First-principles data

MoWO6 in Cmm2, #35 was studied in PBEsol (remark: doubtful), where its average distance from each atom to its closest neighbor equals 1.782 Å.
Within PBEsol, MoHfCN (11-20) in P3m1, #156 (4.5 Å thick film) is found to have an average distance from each atom to its closest neighbor of 2.069 Å, a vertical distance between the film's topmost and bottommost nuclei of 3.034 Å and a shortest interatomic distance d_min of 2.012 Å.